Computed values

Within mBJ, Al₂BeSiN₄ [I4̄2m] (remark: doubtful) is found to have a harmonic average of the effective mass of holes over crystal directions of 0.793 m_0.
Within MS-B86bl, TiSiO4 [I-4] (+3% biaxial strain in the (001) plane, other dimensions held) is found to have a strain energy of 24.71 meV atom⁻¹ and an average in-plane normal stress (+ tensile, − compressive) of 6.259 GPa.
Experiment gives unstrained Co2MnGe (Fm-3m) a saturation moment per atom of 1.27 μB (magnetisation measurement). Within DFT (r2SCAN), Co₂MnGe [Fm3̄m] (-3% biaxial strain in the (001) plane) is found to have a net spin moment of 1.25 μ_B/atom.
CuNi₄Hf [F4̄3m] (on the lattice of TaNi4Cu) was studied in DFT (r2SCAN), where its average nearest-neighbor distance ⟨d_NN⟩ equals 2.438 angstrom and its average distance from the Hf site to its 16 nearest neighbors equals 2.748 angstrom.
Within DFT (r2SCAN), AgTaHf [P4/nmm] is found to have an electronic DOS in a window of about ±0.2 eV centered on the Fermi energy of 0.785 states/eV per atom.
ZnMg₃O₄ [Pmmm] (-3% uniaxial strain along [010]) was studied in HSE06+BSE, where its refractive index at 589 nm including excitonic effects equals 1.905.
Be2CuInTe4 [I-42m] (on the lattice of Be2CuGaTe4) was studied in DFT (PBEsol) (remark: doubtful), where its static ε_r equals 11.4.
Within SOGGA, CdMgTe₂ [Amm2] is found to have a ΔE_f of -0.49 eV atom⁻¹.
Within DFT (PBEsol), Au₂PtTi [Cmcm] (remark: without LO-TO splitting) is found to have a maximum zone-center phonon frequency (no LO-TO splitting) of 222 cm^-1.
Within HSE06+D3(BJ), BiAsSe₃ [R3m] is found to have an electron effective mass of 0.21 m_0.
Within hybrid DFT (HSE06), CoNb₃ [Fm3̄m] is found to have an electronic DOS in a window of about ±0.2 eV centered on the Fermi energy of 0.537 states/eV per atom, a Fermi velocity averaged over the Fermi surface of 3.409 10⁵ m/s, a VRH shear modulus G of 83.12 GPa, a Hill Young's modulus E_H of 218.3 GPa, an elastic stiffness c11 of 359.2 GPa and an elastic stiffness c12 of 112.3 GPa.
Within TPSS, AlPtGe [F4̄3m] is found to have an electronic DOS in a window of about ±0.2 eV centered on the Fermi energy of 0.337 states/eV per atom and a Fermi velocity averaged over the Fermi surface of 9.080 10⁵ m/s.
Within DFT (PBEsol), MoCoN₂ [P6₃/mmc] is found to have an elastic stiffness c13 of 174.6 GPa, an elastic stiffness c33 of 444.2 GPa, an elastic stiffness c44 of 72.88 GPa, a maximum spin magnetic moment on a single atom of 2.341 μ_B, a ν_H of 0.325 and a longitudinal wave speed c_L in a polycrystal of 7.361 km/s.
Within hybrid DFT (HSE06), BeNa₄As₂ [R3̄m] is found to have a theoretical direct band gap of 1.419 eV.
CuTi₄Sc [P4/mmm] was studied in rVV10, where its theoretical band gap equals 0.00 eV.
ScAl4N5 [I4/m] was studied in DFT (PBEsol), where its elastic stiffness c13 equals 151.8 GPa, its elastic stiffness c33 equals 396.9 GPa, its elastic stiffness c44 equals 243.0 GPa, its ν_H equals 0.189, its longitudinal wave speed c_L in a polycrystal equals 11.01 km/s and its transverse sound velocity v_t of the polycrystalline aggregate equals 6.816 km/s.
Within DFT (r2SCAN), BiCuOTe [P4/nmm] (+1.5% uniaxial strain along [100], other dimensions held) is found to have an average nearest-neighbor distance ⟨d_NN⟩ of 2.500 angstrom, a shortest center-to-vertex distance in the O coordination polyhedron of 2.350 angstrom and a longest O bond length in the first coordination shell of 2.368 angstrom.
CuNb [P4/mmm] was studied in DFT (PBEsol), where its B_0 equals 184 GPa.
Within DFT (PBEsol), Li2MgZnAs2 [P-4m2] (1 + 1 superlattice) is found to have a B_0 of 54 GPa.
Within hybrid DFT (HSE06), IrTi₄ [I4/m] is found to have an electronic DOS in a window of about ±0.2 eV centered on the Fermi energy of 0.835 states/eV per atom, a VRH shear modulus G of 80.33 GPa, a Hill Young's modulus E_H of 205.8 GPa, an elastic stiffness c11 of 253.3 GPa, an elastic stiffness c12 of 108.0 GPa and an elastic stiffness c13 of 104.5 GPa.
TaMoN2 [Pmm2] was studied in DFT (r2SCAN), where its atomic volume equals 10.4 Å3/atom.
TlLi₅O₄ [P2/m] was studied in DD-r2SCANH, where its theoretical band gap equals 4.35 eV.
Within DFT-LDA, nickel digermanide (NiGe₂) [Fm3̄m] (remark: without LO-TO splitting) is found to have a maximum zone-center phonon frequency (no LO-TO splitting) of 209 cm^-1.
Within optPBE-vdW, scheelite SrWO4 [I41/a] is found to have an atomic volume of 15.2 Å3/atom.